## Ge1 O4 Pb1 (#65)
DFT-PBE results
cell length a: 6.706 Å
length of lattice vector b: 6.851 Å
lattice parameter c: 3.178 Å

## cubic strontium titanium trioxide (#221), neutral H at an interstitial site, 40-atom supercell
vdW-DF-cx results
net μ<sub>spin</sub> per cell: 1 μB
maximum local spin moment: 0.305 μB

## Ba4 Nb1 O12 Ti1 Zr2 (#139)
SevenNet-0 (machine-learned potential) results
shear modulus (VRH average): 82.33 GPa
modulus of elasticity (Hill average): 208.5 GPa
highest phonon frequency at q = 0 for the cell used in the calculation: 694.5 cm⁻¹
mixing energy relative to Ba<sub>2</sub>ZrTiO<sub>6</sub> and Ba<sub>2</sub>ZrNbO<sub>6</sub> in the P4/mmm structure: -13.57 meV per atom

## B19 WIr(100) slab, 8.9 Å thick layer
DFT (r2SCAN) results
density of states within about 0.2 eV of the Fermi energy: 0.743 states/eV per atom

## tungsten sulfide selenide, free-standing 2D crystal
DFT (LDA) results
remark: doubtful: it includes the strain energy of another functional's geometry
mixing enthalpy ΔH<sub>mix</sub> with respect to WSe<sub>2</sub> and WS<sub>2</sub> in the same 2D structure: -2.27 meV per atom

## molybdenum(IV) selenide, P-for-Se substitution in a sheet, x_P = 7.14%
PBE0@PBE results
remark: doubtful
computed max. energy gap near E<sub>F</sub>: 1.516 eV
net μ<sub>spin</sub> per cell: 0.999 μB
maximum local spin moment: 0.165 μB

## arsenious oxide (#14), free-standing 2D crystal, 2-layer slab
r²SCAN+rVV10 results
electron affinity χ: 2.44 eV

## ordered Hf<sub>0.5</sub>Ti<sub>0.5</sub>O<sub>2</sub>(100) slab (#12), 5.0 Å thick layer
PW91 results
VBM depth below vacuum: 5.99 eV